Simulation summary

Calculations on YbZr<sub>4</sub>S<sub>8</sub> in R-3m with r²SCAN yield an unscreened intraband plasma energy of 2.95 eV, a minimum unscreened plasma energy over polarizations of 2.13 eV, a first (lowest) plasmon energy of 1.48 eV, a transparency bandwidth above the plasmon resonance of 0.00 eV, a solar absorptance of an opaque sample of 69 % and a visible transmittance T<sub>vis</sub> at a film thickness of 10 nm of 77 %.
Calculations on Y2Pt7Al12 in P-6 with r²SCAN yield an unscreened intraband plasma energy of 3.51 eV, a minimum unscreened plasma energy over polarizations of 2.09 eV, a first (lowest) plasmon energy of 17.77 eV, a plasmonic figure of merit −ε′/ε″ at 633 nm of 0.05, a solar absorptance of an opaque sample of 41 % and a visible transmittance T<sub>vis</sub> at a film thickness of 10 nm of 26 %.
Calculations on LaPdAl in Pnma with r²SCAN yield an unscreened intraband plasma energy of 2.46 eV, a minimum unscreened plasma energy over polarizations of 2.00 eV, a first (lowest) plasmon energy of 12.76 eV, a plasmonic figure of merit −ε′/ε″ at 633 nm of 0.10, a solar absorptance of an opaque sample of 41 % and a visible transmittance T<sub>vis</sub> at a film thickness of 10 nm of 24 %.
Calculations on CaCuIn in Pnma with r²SCAN yield an unscreened intraband plasma energy of 3.68 eV, a minimum unscreened plasma energy over polarizations of 3.09 eV, a first (lowest) plasmon energy of 11.48 eV, a plasmonic figure of merit −ε′/ε″ at 633 nm of 0.36, a solar absorptance of an opaque sample of 37 % and a visible transmittance T<sub>vis</sub> at a film thickness of 10 nm of 24 %.
Calculations on ScZr<sub>2</sub>Te<sub>4</sub> in C2/m with r²SCAN+rVV10 yield an unscreened intraband plasma energy of 2.35 eV, a minimum unscreened plasma energy over polarizations of 1.48 eV, a first (lowest) plasmon energy of 17.16 eV, a solar absorptance of an opaque sample of 62 %, a visible transmittance T<sub>vis</sub> at a film thickness of 10 nm of 45 % and a width of the hyperbolic region of 0.00 eV.
With r²SCAN, we obtain for Y<sub>6</sub>CO<sub>3</sub>N<sub>2</sub> in C2/m an unscreened intraband plasma energy of 4.98 eV, a minimum unscreened plasma energy over polarizations of 4.86 eV, a first (lowest) plasmon energy of 1.98 eV, a transparency bandwidth above the plasmon resonance of 0.32 eV, a plasmonic figure of merit −ε′/ε″ at 633 nm of 0.21 and a solar absorptance of an opaque sample of 44 %.
Calculations on Y<sub>3</sub>MgZn<sub>8</sub> in R3m with r²SCAN yield an unscreened intraband plasma energy of 3.43 eV, a minimum unscreened plasma energy over polarizations of 2.70 eV, a first (lowest) plasmon energy of 13.09 eV, a plasmonic figure of merit −ε′/ε″ at 633 nm of 0.66, a solar absorptance of an opaque sample of 31 % and a visible transmittance T<sub>vis</sub> at a film thickness of 10 nm of 24 %.
With r²SCAN, we obtain for BaRh<sub>5</sub>As<sub>3</sub> in Cmcm an unscreened intraband plasma energy of 1.94 eV, a minimum unscreened plasma energy over polarizations of 1.72 eV, a first (lowest) plasmon energy of 16.79 eV, a solar absorptance of an opaque sample of 44 %, a visible transmittance T<sub>vis</sub> at a film thickness of 10 nm of 22 % and a width of the hyperbolic region of 0.00 eV.
With r²SCAN, we obtain for HfPd7Sb2 in I4/mmm an unscreened intraband plasma energy of 3.20 eV, a minimum unscreened plasma energy over polarizations of 3.09 eV, a solar absorptance of an opaque sample of 42 %, a visible transmittance T<sub>vis</sub> at a film thickness of 10 nm of 16 %, a width of the hyperbolic region of 0.00 eV and an absorptive part ε<sub>2</sub> of the interband dielectric function averaged from 800 to 2500 nm of 34.
Calculations on Zr<sub>6</sub>N in P-31m with r²SCAN yield an unscreened intraband plasma energy of 2.49 eV, a minimum unscreened plasma energy over polarizations of 2.36 eV, a first (lowest) plasmon energy of 16.14 eV, a plasmonic figure of merit −ε′/ε″ at 633 nm of 0.02, a solar absorptance of an opaque sample of 41 % and a visible transmittance T<sub>vis</sub> at a film thickness of 10 nm of 19 %.
With r²SCAN, we obtain for IrPd<sub>2</sub>In<sub>4</sub> in I4/mmm an unscreened intraband plasma energy of 6.06 eV, a minimum unscreened plasma energy over polarizations of 5.94 eV, a first (lowest) plasmon energy of 11.77 eV, a solar absorptance of an opaque sample of 39 %, a visible transmittance T<sub>vis</sub> at a film thickness of 10 nm of 37 % and a width of the hyperbolic region of 0.00 eV.
Calculations on MoFe<sub>2</sub>Ni<sub>9</sub> in P4/mmm with r²SCAN yield an unscreened intraband plasma energy of 2.95 eV, a minimum unscreened plasma energy over polarizations of 2.17 eV, a plasmonic figure of merit −ε′/ε″ at 633 nm of 0.30, a solar absorptance of an opaque sample of 32 %, a visible transmittance T<sub>vis</sub> at a film thickness of 10 nm of 12 % and a width of the hyperbolic region of 0.00 eV.
Calculations on ScMo<sub>5</sub> in Cmmm with r²SCAN yield an unscreened intraband plasma energy of 5.64 eV, a minimum unscreened plasma energy over polarizations of 4.85 eV, a first (lowest) plasmon energy of 11.01 eV, a plasmonic figure of merit −ε′/ε″ at 633 nm of 0.09, a solar absorptance of an opaque sample of 34 % and a visible transmittance T<sub>vis</sub> at a film thickness of 10 nm of 13 %.
With r²SCAN, we obtain for Au2AgIn in I-4m2 an unscreened intraband plasma energy of 7.82 eV, a minimum unscreened plasma energy over polarizations of 7.22 eV, a plasmonic figure of merit −ε′/ε″ at 633 nm of 1.4, a solar absorptance of an opaque sample of 19 %, a visible transmittance T<sub>vis</sub> at a film thickness of 10 nm of 27 % and a width of the hyperbolic region of 0.00 eV.
Calculations on the cobalt nickel silver nitride CoNi2AgN in #123 with r²SCAN yield an unscreened intraband plasma energy of 3.25 eV, a minimum unscreened plasma energy over polarizations of 2.77 eV, a first (lowest) plasmon energy of 14.53 eV, a plasmonic figure of merit −ε′/ε″ at 633 nm of 0.02, a solar absorptance of an opaque sample of 49 % and a visible transmittance T<sub>vis</sub> at a film thickness of 10 nm of 36 %.
Calculations on Ag<sub>2</sub>InSn in P4/mmm with r²SCAN yield an unscreened intraband plasma energy of 8.53 eV, a minimum unscreened plasma energy over polarizations of 7.97 eV, a first (lowest) plasmon energy of 11.62 eV, a plasmonic figure of merit −ε′/ε″ at 633 nm of 1.5, a solar absorptance of an opaque sample of 19 % and a visible transmittance T<sub>vis</sub> at a film thickness of 10 nm of 25 %.
With r²SCAN, we obtain for Ba<sub>2</sub>Au<sub>4</sub>Sn<sub>3</sub>Sb in P-4m2 an unscreened intraband plasma energy of 4.23 eV, a minimum unscreened plasma energy over polarizations of 2.56 eV, a first (lowest) plasmon energy of 10.93 eV, a plasmonic figure of merit −ε′/ε″ at 633 nm of 0.26, a solar absorptance of an opaque sample of 39 % and a visible transmittance T<sub>vis</sub> at a film thickness of 10 nm of 34 %.
Calculations on La<sub>2</sub>Rh<sub>2</sub>Ga<sub>3</sub> in C2/m with r²SCAN yield an unscreened intraband plasma energy of 3.85 eV, a minimum unscreened plasma energy over polarizations of 3.28 eV, a first (lowest) plasmon energy of 13.24 eV, a plasmonic figure of merit −ε′/ε″ at 633 nm of 0.09, a solar absorptance of an opaque sample of 43 % and a visible transmittance T<sub>vis</sub> at a film thickness of 10 nm of 26 %.
With r²SCAN, we obtain for Sc<sub>6</sub>Sb<sub>2</sub>P in P-62m an unscreened intraband plasma energy of 1.87 eV, a minimum unscreened plasma energy over polarizations of 1.43 eV, a first (lowest) plasmon energy of 15.85 eV, a plasmonic figure of merit −ε′/ε″ at 633 nm of 0.00, a solar absorptance of an opaque sample of 53 % and a visible transmittance T<sub>vis</sub> at a film thickness of 10 nm of 40 %.
With r²SCAN, we obtain for PdPtSn in P63/mmc an unscreened intraband plasma energy of 6.75 eV, a minimum unscreened plasma energy over polarizations of 5.56 eV, a first (lowest) plasmon energy of 15.93 eV, a plasmonic figure of merit −ε′/ε″ at 633 nm of 0.37, a solar absorptance of an opaque sample of 37 % and a visible transmittance T<sub>vis</sub> at a film thickness of 10 nm of 34 %.
Calculations on Sc<sub>12</sub>Cu<sub>5</sub>In in Immm with r²SCAN yield an unscreened intraband plasma energy of 1.31 eV, a minimum unscreened plasma energy over polarizations of 1.20 eV, a first (lowest) plasmon energy of 13.02 eV, a plasmonic figure of merit −ε′/ε″ at 633 nm of 0.41, a solar absorptance of an opaque sample of 42 % and a visible transmittance T<sub>vis</sub> at a film thickness of 10 nm of 33 %.
Calculations on Zr2IrZn16 in R3m with r²SCAN yield an unscreened intraband plasma energy of 2.98 eV, a minimum unscreened plasma energy over polarizations of 2.57 eV, a first (lowest) plasmon energy of 13.78 eV, a solar absorptance of an opaque sample of 41 %, a visible transmittance T<sub>vis</sub> at a film thickness of 10 nm of 24 % and a width of the hyperbolic region of 0.00 eV.
Calculations on La<sub>4</sub>MgAg<sub>3</sub> in Pmmm with r²SCAN yield an unscreened intraband plasma energy of 3.62 eV, a minimum unscreened plasma energy over polarizations of 3.28 eV, a first (lowest) plasmon energy of 10.76 eV, a plasmonic figure of merit −ε′/ε″ at 633 nm of 0.32, a solar absorptance of an opaque sample of 40 % and a visible transmittance T<sub>vis</sub> at a film thickness of 10 nm of 32 %.
Calculations on Y3Au7Si4 in C2/m with r²SCAN yield an unscreened intraband plasma energy of 3.56 eV, a minimum unscreened plasma energy over polarizations of 2.98 eV, a first (lowest) plasmon energy of 14.00 eV, a solar absorptance of an opaque sample of 44 %, a visible transmittance T<sub>vis</sub> at a film thickness of 10 nm of 21 % and a width of the hyperbolic region of 0.00 eV.